| crystal | symmetry | system | method | remark | result |
|---|---|---|---|---|---|
| GaAlCo2Sc | Cmmm | 1 + 1 superlattice | PET-OMat-S (machine-learned potential) | - | shear modulus (Hill average) 33.74 GPa; Young's modulus (Hill average) 92.27 GPa; Poisson's ratio (Hill average) 0.367; longitudinal speed of sound in a polycrystal 5.351 km/s; transverse speed of sound in a polycrystal 2.451 km/s; elastic Debye temperature 330.9 K |
| SnInCu6 | P-3m1 | 2 + 2 superlattice | SevenNet-0 (machine-learned potential) | - | shear modulus (Hill average) 17.48 GPa; Young's modulus (Hill average) 49.76 GPa; Poisson's ratio (Hill average) 0.423; longitudinal speed of sound in a polycrystal 3.844 km/s; transverse speed of sound in a polycrystal 1.403 km/s; elastic Debye temperature 195.1 K |
| SnNi6Sb | R-3m | 2 + 2 superlattice | PET-OMat-S (machine-learned potential) | - | shear modulus (Hill average) 72.07 GPa; Young's modulus (Hill average) 189.0 GPa; Poisson's ratio (Hill average) 0.311; longitudinal speed of sound in a polycrystal 5.248 km/s; transverse speed of sound in a polycrystal 2.747 km/s; elastic Debye temperature 390.3 K |
| ZrMnCoPb | F-43m | - | PET-OMat-S (machine-learned potential) | not the ground state | shear modulus (Hill average) 62.91 GPa; Young's modulus (Hill average) 165.9 GPa; elastic constant C11 235.3 GPa; elastic constant C12 111.4 GPa; elastic constant C44 63.58 GPa; highest zone-centre vibration of the computed cell 205.4 cm⁻¹ |
| Li2Eu2Te2HF | P-4m2 | 1 + 1 superlattice | DFT (PBEsol) | - | shear modulus (Hill average) 26.97 GPa; Young's modulus (Hill average) 66.67 GPa; highest zone-centre vibration of the computed cell 835.1 cm⁻¹; largest spin moment on one atom 6.729 μB; Poisson's ratio (Hill average) 0.236; longitudinal speed of sound in a polycrystal 3.573 km/s |
| GaNiAuPt | P4/mmm | 2 + 2 superlattice | SevenNet-l3i5 (machine-learned potential) | - | shear modulus (Hill average) 31.31 GPa; Young's modulus (Hill average) 88.11 GPa; Poisson's ratio (Hill average) 0.407; longitudinal speed of sound in a polycrystal 3.728 km/s; transverse speed of sound in a polycrystal 1.477 km/s; elastic Debye temperature 201.8 K |
| Co2Mo2WTaTi2 | Pmm2 | 1 + 1 superlattice | MACE-MPA-0 (machine-learned potential) | - | shear modulus (Hill average) 68.32 GPa; Young's modulus (Hill average) 183.4 GPa; Poisson's ratio (Hill average) 0.343; longitudinal speed of sound in a polycrystal 5.181 km/s; transverse speed of sound in a polycrystal 2.535 km/s; elastic Debye temperature 343.4 K |
| BaSrCaMg | Pm | 2 + 2 superlattice | MACE-MPA-0 (machine-learned potential) | - | shear modulus (Hill average) 7.80 GPa; Young's modulus (Hill average) 20.01 GPa; Poisson's ratio (Hill average) 0.283; longitudinal speed of sound in a polycrystal 3.094 km/s; transverse speed of sound in a polycrystal 1.702 km/s; elastic Debye temperature 159.2 K |
| ordered Zr0.5Ti0.5Co2 | F-43m | - | PET-OMat-S (machine-learned potential) | - | shear modulus (Hill average) 75.84 GPa; Young's modulus (Hill average) 194.9 GPa; elastic constant C11 235.9 GPa; elastic constant C12 108.8 GPa; elastic constant C44 85.31 GPa; Poisson's ratio (Hill average) 0.285 |
| Pt2Cu3Au3 | P2/c | 2 + 2 superlattice | PET-OMAD-S (machine-learned potential) | - | shear modulus (Hill average) 45.02 GPa; Young's modulus (Hill average) 124.8 GPa; Poisson's ratio (Hill average) 0.387; longitudinal speed of sound in a polycrystal 3.810 km/s; transverse speed of sound in a polycrystal 1.639 km/s; elastic Debye temperature 226.0 K |
| BaMgCoGa2 | P4/mmm | - | MACE-MPA-0 (machine-learned potential) | - | shear modulus (Hill average) 38.34 GPa; Young's modulus (Hill average) 93.87 GPa; elastic constant C11 150.9 GPa; elastic constant C12 13.50 GPa; elastic constant C13 13.13 GPa; elastic constant C33 130.6 GPa |
| Co2PtIr3 | P3m1 | - | PET-OMat-S (machine-learned potential) | - | shear modulus (Hill average) 107.7 GPa; Young's modulus (Hill average) 284.0 GPa; elastic constant C11 464.8 GPa; elastic constant C12 180.2 GPa; elastic constant C13 161.1 GPa; elastic constant C33 422.2 GPa |
| MnCuNaTeSe | P3m1 | 1 + 1 superlattice | SevenNet-0 (machine-learned potential) | - | shear modulus (Hill average) 11.18 GPa; Young's modulus (Hill average) 30.01 GPa; elastic constant C11 52.90 GPa; elastic constant C12 31.32 GPa; elastic constant C13 18.09 GPa; elastic constant C33 47.05 GPa |
| RhMo3 | Pm-3n | - | PET-MAD-S 1.6 (machine-learned potential) | - | shear modulus (Hill average) 96.44 GPa; Young's modulus (Hill average) 250.3 GPa; elastic constant C11 393.4 GPa; elastic constant C12 112.6 GPa; elastic constant C44 74.69 GPa; highest zone-centre vibration of the computed cell 214.9 cm⁻¹ |
| Cr4VNb | F-43m | 1 + 1 superlattice | SevenNet-l3i5 (machine-learned potential) | - | shear modulus (Hill average) 43.90 GPa; Young's modulus (Hill average) 122.0 GPa; highest zone-centre vibration of the computed cell 411.7 cm⁻¹; Poisson's ratio (Hill average) 0.389; longitudinal speed of sound in a polycrystal 5.681 km/s; transverse speed of sound in a polycrystal 2.421 km/s |
| GaIrFeTi | F-43m | - | PET-OMat-S (machine-learned potential) | - | shear modulus (Hill average) 100.6 GPa; Young's modulus (Hill average) 258.5 GPa; elastic constant C11 317.9 GPa; elastic constant C12 141.0 GPa; elastic constant C44 109.7 GPa; Poisson's ratio (Hill average) 0.284 |